First-principles data

Calculations on the reaction RuO(PhEt)* → Ru(PhEt)* + O* on Ru(0001) (PhEt: ethylbenzene) with rev-vdW-DF2 (remark: this method puts whole depositions too far uphill) yield a ΔE of reaction with adsorbates at infinite separation of -0.56 eV.

With ωB97M-V/SMD//B3LYP-D4, we obtain for the aqueous cleavage of the Si-O bond of Si(OH)3-OH by water (helped by H3PO4) (3 further explicit waters, etchant at 1 mol/L, associative path) (remark: this method missed its lab check) a relative Gibbs energy of the pre-reactive complex (25 °C, separated reactants as zero) of 27.5 kJ mol⁻¹, a ΔG(INT1, adduct) at 25 °C relative to separated reactants of 78.7 kJ mol⁻¹, a ΔG(separated reactants → adduct Int2) at 25 °C of 66.8 kJ mol⁻¹ and a G(product complex) − G(separated reactants) at 25 °C of 17.2 kJ mol⁻¹.